Simulation summary

MnSb, (11-20) film, about 8 Å thick; r²SCAN; vacuum work function 4.42 eV
Sc3Al2GaN6 in R3, neutral Sc vacancy, 24-atom cell; r²SCAN; mean outward relaxation of the nearest neighbours around the defect 0.021 Å; maximum host-atom displacement 0.161 Å
gallium monophosphide in I-4m2, zinc dopant on a gallium site, 1-in-16 doping, with +1.2% equibiaxial strain parallel to (001); GGA-PBE; lattice constant a 3.938 Å; lattice constant c 5.439 Å; average distance from the dopant site to its 4 nearest neighbors 2.382 Å; relative change in volume per atom -0.216 %
YRu2Si2 in I4/mmm, lanthanum dopant on an yttrium site, 1 in every 5 substituted; GGA-PBEsol; energy of substitution 0.28 eV
Mg3Zn2HgO6 in C2, chlorine dopant on an oxygen site (site 2 of 3), 1 in every 18 substituted; r²SCAN; theoretical largest energy gap near the Fermi level 1.394 eV; theoretical gap between the highest occupied and lowest unoccupied levels 0.000 eV
HfVN2 in P3m1, neutral missing vanadium atom, 36-atom supercell at +2.4% (0001) epitaxial strain; GGA-PBEsol; mean outward relaxation of the nearest neighbours around the defect 0.142 Å; maximum host-atom displacement 0.173 Å
Bi4Sb4Se6Te5S in Pm; PET-MAD-S 1.6+D3(BJ) (machine-learned potential); E_f -0.33 eV atom⁻¹
HgP4 in P21/c, (010) face, film 10.4 angstroms in thickness; HSE06@PBE; theoretical band gap 1.06 eV